Calculated properties

Within HSE06 on r2SCAN geometries, Ge substituting for In at the P core of the Lomer edge dislocation in indium monophosphide [#216] (Burgers vector 1/2⟨110⟩, line along ⟨110⟩, glide plane (001), core structure: 5/7 ring, one defect per 16.7 Å of line) (remark: not checked against measurements; the crystal between the cell's cores is strongly sheared) is found to have a most stable charge state (at the core, Fermi level at mid-gap) of 1 e and a most stable charge state (in the bulk, Fermi level at mid-gap) of 1 e. Within DD-PBE0 on r2SCAN geometries, interstitial Ga in amorphous Zn2SiO4 (Fermi level at mid-gap) (remark: not checked against measurements; a learned potential made the glass) is found to have a most stable charge state of 3 e.